Calculated properties

formula & case & method & spin-up minus spin-down electron count in the atom's Voronoi cell [electrons] \\
\hline
Si & sulfur–vacancy pair (S_Si–v_Si), charge +1, spin 1/2, about Cs symmetry, nucleus: Si with 3 Si at 2.36 to 2.48 Å, 3.66 Å from the atom with the most spin, mean of 2 alike & DD-PBE0 on HSE06 geometries & 0.032 \\